Calculated properties

We ran DFT (PBEsol) on the band of the antisymmetric C-H stretch of CH3 bonded to Al (10 modes per cell) at the reacting site after the step O-SiMe3* + Al2Me6 → O-Al2Me5* + SiMe4 (earlier: SiMe3(NMe2) binds at O-H and loses NMe2 as HNMe2) on surface-hydroxylated α-Al2O3(0001) with bridge-bonded OH at an areal density of 15.3 nm⁻² (1.4 nm² supercell) (remark: not checked against measurements; the product may have lower forms) and found that its infrared band strength per cell for out-of-plane polarisation is 19 km/mol. We ran r2SCAN+rVV10 on the reaction SiCl2(g) + CH3* → CH2(SiHCl2)* (insertion in a surface bond) at a surface Si atom on (11-20) surface of 4H-SiC with H adsorbed on the remaining sites (adsorbate on an adjacent C: H, cell area: 1.07 nm²) (remark: charges from the smooth valence density) and found that its effective Bader charge at the TS geometry of the C atom taking part in the reaction is -1.03 e, its effective Bader charge at the TS geometry of the H atom taking part in the reaction is -0.31 e and its effective Bader charge at the TS geometry of the Si atom taking part in the reaction is 2.02 e. When the recoil ejection of F from the surface of initially adsorbate-free Al(111) slab with F added at an areal density of 29.0 nm⁻² (individual trajectory of fluorine recoiling perpendicularly outward from the very top of the slab, initial kinetic energy 10.41 eV, 2 F–Al bonds to the surface, 0 K, 0.83 nm² cell) is calculated with r2SCAN molecular dynamics (remark: the fragment may still share charge with the slab where its flight was stopped), the peak retarding force on the recoiling fluorine atom is 4.28 eV/Å, the height gained by the fluorine atom at the force maximum is 0.80 Å, the ejection angle from the surface normal as the F clears the surface is 9 deg, the in-plane kinetic energy of F on leaving the surface is 0.05 eV, the lattice kinetic energy as the departing F atom clears the slab is 1.03 eV and the maximum substrate atom displacement at the moment of F escape is 0.69 Å. When a tetragonal-phase (P4mm) BaTiO3 (001) capacitor with a SrO-ended SrRuO3(001) lower electrode and an Al(001) upper electrode, shorted (17 cation planes, TiO2-terminated, cubic perovskite SrRuO3 and fcc Al electrodes strained to the film, abrupt single-domain model, P down, away from the top interface) is calculated with PBEsol on r2SCAN+rVV10 geometries (remark: not checked against measurements; an electrode reconstructed; sensitive to spin; carriers spilled into the film in r2SCAN+rVV10, so barriers and fields reflect a pinned band edge, not the interface), the internal electric field along the film normal (positive along the polarization) is 1.0 MV/cm. When the ligand transfer F* + WCl6 → Cl* + WFCl5, which hands Cl to a top Li atom (originally bonded to 5 F) on LiF(100) (1.18 nm² cell) is calculated with rev-vdW-DF2//r2SCAN+rVV10 (remark: not checked against measurements), the adsorption energy before reaction (negative if bound) is -0.33 eV, the reaction energy from the separated reactants to the separated products is 0.17 eV, the energy of the adsorbed products relative to the separated reactants, before desorption is -0.25 eV and the energy change on desorption of the gaseous product is 0.41 eV. When the etch reaction CdF2(s) + HBr(g) → CdFBr(g) + HF(g) of bulk CdF2 crystal (Fm-3m) is calculated with HSE06-D3(BJ)//r2SCAN+rVV10 (remark: only r2SCAN+rVV10 has a lab check's verdict), the overall reaction energy, normalised to the number of atoms removed is 1.75 eV. When an O atom (bonded to 1 In, 2 Ga and 1 Zn; 3.40 Å from the defect) at interstitial H (charge +1; as a hydroxyl; nearest metals Ga at 2.6 Å, Ga at 2.6 Å, In at 2.7 Å, Zn at 2.8 Å and Ga at 2.8 Å) in non-crystalline In–Ga–Zn oxide with [In]:[Ga]:[Zn] = 2:3:1 is calculated with LAK on r2SCAN geometries (remark: such values missed their lab check; a learned potential made the glass; includes a lasting rearrangement of the glass), the ¹⁷O NMR quadrupolar coupling parameter C_Q is 2.14 MHz. When W–O bond cleavage in WO2(OH)-OWO2OH (a cluster model of WO3) by H2SO4 in aqueous solution (route starting with metal binding of the new group, in 1 M pre-associated etchant with 3 extra explicit solvent waters) is calculated with ωB97M-V/C-PCM//B3LYP-D4 (remark: this method missed its lab check; the metal has fewer neighbors than in many solids, so may react far more easily than its film; the metal may hold too few waters; ωB97M-V's barriers on metals are below measured ones; forms with a further bridge, which can be much lower, were left out), the effective activation Gibbs energy at 25 °C (maximum rise above the lowest preceding minimum, reactants included) is 37.3 kJ mol⁻¹ and the log10 of the Eyring rate constant per bond (s⁻¹) at 25 °C and 1 M preassociated etchant is 6.3. When a single W adatom at a close-packed step of Pt(100) is calculated with transition-state theory on PBEsol with r2SCAN+rVV10's prefactor (remark: the same calculation in r2SCAN+rVV10 missed its lab check on barriers; the adatom is metastable, as it's lower once it enters or rearranges the surface; the prefactor is assumed, and may be tenfold off), the step-down rate per path via exchange with a step-edge atom at 25 °C is 2.6e+10 s⁻¹ and the step-down rate per path via exchange with a step-edge atom at 100 °C is 6.9e+10 s⁻¹. We ran rev-vdW-DF2 on the reaction CoCl2* → CoCl* + Cl* on Al/Co-terminated CoAl(110) precovered with 6.6 Cl per nm² (0.91 nm² cell) (remark: this method missed its lab check on clean surfaces' barriers; the saddle has no imaginary mode on a rigid slab) and found that its barrier height from the adsorbed reactant to the transition state is 0.58 eV, its Ea of the reverse step, with the products adsorbed apart as the reference is 0.35 eV and its ETS relative to the gas-phase reactant is -1.45 eV. We ran binary-encounter-Bethe (BEB) theory on Hartree-Fock orbitals with an ωB97M-V threshold on gaseous S(NMe2)2 (name: bis(dimethylamido)sulfur) (remark: not checked against measurements) and found that its electron-impact ionization rate constant (Maxwellian EEDF, Te = 2 eV) is 6.4e-16 m³/s, its electron-impact ionization rate constant (Maxwellian EEDF, Te = 3 eV) is 4.3e-15 m³/s, its electron-impact ionization rate constant (Maxwellian EEDF, Te = 5 eV) is 2.5e-14 m³/s and its electron-impact ionization rate constant (Maxwellian EEDF, Te = 10 eV) is 1.3e-13 m³/s. We ran PBEsol on HSE06 geometries on substitutional Au paired with a Li interstitial defect in c-silicon (charge 0, spin 1, about C3v symmetry, nucleus: Si with 3 Si at 2.35 to 2.36 Å, 1 Au at 2.45 Å and 1 Li at 2.70 Å, 2.45 Å from the atom with the most spin, mean of 3 alike) (remark: the ground state is unsure) and found that its atomic spin population (Voronoi partitioning) is 0.193 electrons. We ran HSE06+D3(BJ) on a near-interface V_O–H defect in an a-Al2O3/ML MoS2 stack (d_int = 1.5 Å (in a-Al2O3, from interface #1)) (remark: one site in one model; includes a wider rearrangement of the stack; a lower structure may be missing; the passivant doesn't stay bonded at the defect; an unsure charge correction; its depth differs with its charge; not checked against measurements) and found that its passivation energy with atoms taken from or released to H2 molecules, EF at mid-gap of 1L MoS2 (negative exothermic) is -0.94 eV. We ran r2SCAN with HSE06 band edges on interstitial Ru in ZrSiO4 (I41/amd) (remark: a lower state may be missing; the carriers may be the host's own; a charge may not be stable) and found that its highest thermodynamically stable charge state is 5 e. We ran LDA on PBEsol geometries on a random distribution of Zn on the Ir sublattice of iridium (Ir) (#225) (c = 2.9/100 per lattice site) and found that its electronic density of states at the Fermi energy, N(EF) is 0.88 states/(eV atom). We ran r2SCAN meta-GGA on a Zn atom (bonded to 5 O; to 4 O without the defect; 3.95 Å from the defect) at an O vacancy (charge 0; the missing O was bonded to 2 Ga and 2 Zn; nearest metals Ga at 1.6 Å, Ga at 1.8 Å, Zn at 2.5 Å, Zn at 2.6 Å and Zn at 2.8 Å) in amorphous Ga-Zn oxide (Ga:Zn = 2:1) (remark: such values missed their lab check; a learned potential made the glass; the sign means little, as η is near 1) and found that its ⁶⁷Zn NMR quadrupolar coupling parameter C_Q is 20.0 MHz and its EFG asymmetry parameter η is 0.98. When the cleavage of the Ge–O bond by aqueous F⁻ in the Ge(OH)3-OGe(OH)3 cluster model of GeO2 (no further explicit waters, etchant at 1 mol/L, associative path) is calculated with ωB97M-V/C-PCM//B3LYP-D4 (remark: this method missed its lab check; the change with temperature is unreliable; the vibrations don't confirm a saddle; with so few waters the barrier may be far off), the log10 k (Eyring, per bond, k in s⁻¹, 80 °C, 1 M etchant) is 3.5. When an F atom (bonded to Al of the surface; the lower in binding energy of 2 such) of reacted MoF6 (split into F4Mo (on Al and N) and 2 × F (on Al)) on pristine AlN(10-10) (areal coverage of 1.08 per square nanometer) is calculated with r2SCAN ΔSCF on r2SCAN+rVV10 geometries (remark: its lab check passed, but had no case like this; other products may be lower), the F 1s core-level binding energy (CLBE, from the surface's pre-adsorption vacuum level, aligned to one measured peak) is 688.43 eV. When a surface O atom (bonded to H and Hf, and to Zn of the adsorbate; level with the adsorbate-free surface's top heavy atom) beside the adsorbed product of the step O-H* + ZnEt2 → O-ZnEt* + C2H6 on hydroxylated monoclinic HfO2(-111), with 2.3 terminal OH, 2.3 bridging OH and 2.3 H2O per nm² (coverage 0.76 per nm²) is calculated with r2SCAN on r2SCAN+rVV10 geometries (remark: the product may have lower forms), the initial-state Bader charge of O (no core hole) is -1.31 e and the Bader charge of O with the core hole (hole charge included) is -0.84 e. When a substrate-free ZrO2 film with a thickness of 6 cation layers, cut parallel to the (100) plane of the polar Pca21 crystal (c-polar, 1×2, unterminated surfaces, Sn for Zr at 1 per 51 Å² cell, dopants sited in the second cation layer) is calculated with PBEsol on r2SCAN+rVV10 geometries (remark: not checked against measurements), the solution energy (taking up rutile SnO2 and giving off monoclinic ZrO2) is 0.181 eV per Sn and the doping-induced shift of the dopant-side vacuum level relative to the far-side vacuum level is 0.18 eV. When an intermediate in the gas-phase ligand metathesis MoBr4 + Al(CH3)3 → Mo(CH3)Br3 + Al(CH3)2Br (triplet spin state, new bonds formed and old bonds not yet broken) is calculated with ωB97X-V, the bond length d_Mo–Al of the additional bond between the two reacting species is 2.69 Å, the Mayer bond index of the additional Mo–Al bond joining the two reactants is 0.23, the bond length d_Mo–C of the additional bond between the two reacting species is 2.59 Å, the Mayer bond index of the additional Mo–C bond joining the two reactants is 0.38, the Hirshfeld charge of the first reactant fragment is -0.13 e and the Nα − Nβ on the first reactant fragment is 1.94. When N at the O position in cubic scandium oxide (#206) (net magnetization 2 μB (q = +3), 1 μB (q = +2)) is calculated with HSE06 hybrid DFT (remark: one charge is never the lowest (negative U)), the (3+/2+) thermodynamic transition level above the valence band edge is 1.16 eV and the (3+/2+) thermodynamic transition level below the conduction band edge is 4.55 eV. We ran transition-state theory on r2SCAN+rVV10 with PBEsol's prefactor on a single Co adatom on Mo(110) with Mn in a quarter of its top layer (remark: not checked against measurements; the added element's arrangement is assumed) and found that its single-path hopping rate in the most favourable direction at 25 °C is 4000 s⁻¹, its single-path hopping rate in the most favourable direction at 100 °C is 230000 s⁻¹, its single-path hopping rate in the most favourable direction at 250 °C is 2.4e+07 s⁻¹ and its single-path hopping rate in the most favourable direction at 400 °C is 3.2e+08 s⁻¹. We ran r2SCAN with semicore states on an In atom (bonded to 6 O at 2.10 to 2.23 Å) in amorphous In-Ga-Zn oxide (In:Ga:Zn = 2:1:1) (defect-free, quenched sample 8) (remark: such values missed their lab check, which had only other elements; a learned potential made the glass) and found that its QCC C_Q for In-115 is -103 MHz. When the band of the Si-O stretch of OH bonded to Si (mixed with the Si-O stretch of O bonded to Hf and Si; one mode per cell) at the reacting site before the step O-H* + (O)2HfCl2* → (O)3HfCl* + HCl (earlier: HfCl4 binds at O-H and loses Cl as HCl, then the grafted group loses Cl as HCl to another O-H) on amorphous SiO2 with a surface OH density of 4.1 nm⁻² (1.5 nm² supercell) is calculated with DFT (PBEsol) (remark: not checked against measurements; one small patch, and a learned potential made the glass), the infrared band strength per cell for out-of-plane polarisation is 2.0 km/mol. We ran r2SCAN-D4/SMD//B3LYP-D4 with 12 explicit outer waters on the complexation equilibrium [Sc(H2PO4)(H2O)5]²⁺ + H2PO4⁻ ⇌ [Sc(H2PO4)2(H2O)4]⁺ + H2O in water (ligand, in any protonation state: phosphate) (remark: the same calculation in ωB97M-V/SMD missed its lab check; the method's mean absolute error on like measurements is 2.9 log units) and found that its decadic logarithm of the complexation constant at 25 °C is 2.4. When PtAl2 (Fm-3m) (fluorite-type structure, in compression along [110], other stresses relaxed) is calculated with RPBE (remark: past the first instability in r2SCAN), the true compressive stress at 6% compression is 3.39 GPa, the true compressive stress at 6.7% compression is 3.44 GPa, the true compressive stress at 7% compression is 3.44 GPa, the true compressive stress at 7.5% compression is 3.36 GPa and the true compressive stress at 8% compression is 3.23 GPa. We ran HSE06 hybrid DFT on a Ga vacancy near the interface of SiO2 on the polar faces of Al0.25Ga0.75N (3.9 Å into the Al0.25Ga0.75N from interface 2, the N face, (000-1), of Al0.25Ga0.75N against SiO2, at a site bonded to 4 N) (remark: one site in one model; the defect moves or rebonds away from this site; this method missed its lab check) and found that its isotropic 14N hyperfine parameter at the most spin-polarized atom in charge state +2 is 52.3 MHz. We ran HSE06 hybrid DFT on amorphous In2O3 (in cells of 150 atoms) (remark: a learned potential made the glass; this method's gaps are too narrow, to judge by measurements; larger cells give narrower gaps) and found that its calculated gap with band-tail states included is 1.87 eV. We ran r2SCAN+rVV10 on the etch step COF2(g) → COF (on 1 Ga and 1 O) + F (on 2 Zn), with the surface's O-Ga and In-O formed (COF2 breaking its C-F bond) on bare surface of noncrystalline InGaZnO4 (1.16 nm² supercell) (remark: one patch of a glass that a learned potential made; the saddle covers only a later part of the step) and found that its Δμ⊥ per cell (initial surface → TS, outward positive) is -0.15 e Å. We ran DFT-LDA on a SnS-type PbGeSSe monolayer with Ge and Se on top and Pb and S on the bottom (zigzag polar variant, lattice held at that of the polar form) (remark: not checked against measurements) and found that its E_tot w.r.t. the polar form is 13.88 meV per 4-atom cell. When interstitial F in amorphous In-Ga-Zn oxide (In:Ga:Zn = 1:3:6) (mean over 3 sites with 1 Ga + 1 Zn around the defect's anion) is calculated with HSE06 hybrid DFT (remark: a learned potential made the glass; not checked against measurements; a lower hop is often missed; one hop doesn't show how mobile it is), the lowest single-jump migration energy of F (charge -1) is 0.52 eV.